{"compound": "Hf2MnIr", "space_group": "P4/mmm", "method": "r²SCAN", "worst-axis ρ_0λ [×10⁻¹⁶ Ω m²]": 24.0}
{"compound": "Ca3Pt2Ge3", "space_group": "Cmcm", "method": "r²SCAN", "worst-axis ρ_0λ [×10⁻¹⁶ Ω m²]": 41.4}
{"compound": "tetragonal Mo5Si3", "method": "r²SCAN", "worst-axis ρ_0λ [×10⁻¹⁶ Ω m²]": 17.9}
{"compound": "RhIr2B2", "space_group": "P21/m", "method": "r²SCAN", "worst-axis ρ_0λ [×10⁻¹⁶ Ω m²]": 13.4}
{"compound": "La5MgSn3", "space_group": "P63/mcm", "method": "r²SCAN", "worst-axis ρ_0λ [×10⁻¹⁶ Ω m²]": 63.4, "degree of spin polarization of the current [%]": 68}
{"compound": "RhPdZnIn", "space_group": "Pmmm", "method": "r²SCAN", "worst-axis ρ_0λ [×10⁻¹⁶ Ω m²]": 23.0}
{"compound": "Ti2Au3Zn3", "space_group": "R3m", "method": "r²SCAN", "worst-axis ρ_0λ [×10⁻¹⁶ Ω m²]": 24.4}
{"compound": "Sr2Pd2Au15", "space_group": "R-3m", "method": "r²SCAN", "worst-axis ρ_0λ [×10⁻¹⁶ Ω m²]": 19.0}
{"compound": "ScRhSn", "space_group": "P63/mmc", "method": "r²SCAN", "worst-axis ρ_0λ [×10⁻¹⁶ Ω m²]": 17.1}
{"compound": "Cu6Au2Zn3", "space_group": "P-1", "method": "r²SCAN", "worst-axis ρ_0λ [×10⁻¹⁶ Ω m²]": 11.9}
{"compound": "ErNb6Sn5", "space_group": "R-3m", "method": "r²SCAN", "worst-axis ρ_0λ [×10⁻¹⁶ Ω m²]": 111}
{"compound": "SrMn3P2", "space_group": "C2/m", "method": "r²SCAN", "worst-axis ρ_0λ [×10⁻¹⁶ Ω m²]": 563}
{"compound": "ScZrC", "space_group": "P21/c", "method": "r²SCAN", "worst-axis ρ_0λ [×10⁻¹⁶ Ω m²]": 44.1}
{"compound": "TiSb2", "space_group": "I4/mcm", "method": "r²SCAN", "worst-axis ρ_0λ [×10⁻¹⁶ Ω m²]": 83.1}
{"compound": "Cu2AgAu3", "space_group": "P4/mmm", "method": "r²SCAN", "worst-axis ρ_0λ [×10⁻¹⁶ Ω m²]": 10.6}
{"compound": "BaIn3Sn", "space_group": "Cmcm", "method": "r²SCAN", "worst-axis ρ_0λ [×10⁻¹⁶ Ω m²]": 83.1}
{"compound": "BaEuGa4O8", "space_group": "Imm2", "method": "r²SCAN", "worst-axis ρ_0λ [×10⁻¹⁶ Ω m²]": 182, "degree of spin polarization of the current [%]": -34}
{"compound": "FePd3Au2", "space_group": "Cmmm", "method": "r²SCAN", "worst-axis ρ_0λ [×10⁻¹⁶ Ω m²]": 15.0, "degree of spin polarization of the current [%]": 59}
{"compound": "YNb2Fe2", "space_group": "I4/mmm", "method": "r²SCAN", "worst-axis ρ_0λ [×10⁻¹⁶ Ω m²]": 23.0}
{"compound": "HfTi4Bi", "space_group": "C2/m", "method": "r²SCAN", "worst-axis ρ_0λ [×10⁻¹⁶ Ω m²]": 49.6}
{"compound": "V5W5Cr2", "space_group": "C2/m", "method": "r²SCAN", "worst-axis ρ_0λ [×10⁻¹⁶ Ω m²]": 10.9}
{"compound": "La6NiGe2", "space_group": "P-62m", "method": "r²SCAN", "worst-axis ρ_0λ [×10⁻¹⁶ Ω m²]": 24.7}
{"compound": "Zr6NbBi2", "space_group": "P-62m", "method": "r²SCAN", "worst-axis ρ_0λ [×10⁻¹⁶ Ω m²]": 28.9}
{"compound": "LaMg4Ag5", "space_group": "P4/mmm", "method": "r²SCAN", "worst-axis ρ_0λ [×10⁻¹⁶ Ω m²]": 17.0}